β-silicon nitride (space group P6$_{3}$/m, No. 176), Er$_{Si}$
functional: HSE06 hybrid DFT
remark: this charge state isn't settled
nearest-neighbour Er–N distance, charge state +1: 2.19 Å
off-center displacement of Er (charge state +1): 2.10 Å
nearest-neighbour Er–N distance, charge state 0: 2.18 Å
off-center displacement of Er (charge state 0): 2.10 Å
nearest-neighbour Er–N distance, charge state -1: 2.09 Å
off-center displacement of Er (charge state -1): 0.18 Å

h-BN (space group P6$_{3}$/mmc, hexagonal), Er substitutional on B
functional: HSE06 hybrid DFT
nearest-neighbour Er–N distance, charge state +1: 2.07 Å
off-center displacement of Er (charge state +1): 1.25 Å
nearest-neighbour Er–N distance, charge state 0: 2.06 Å
off-center displacement of Er (charge state 0): 1.07 Å
nearest-neighbour Er–N distance, charge state -1: 2.09 Å
off-center displacement of Er (charge state -1): 1.08 Å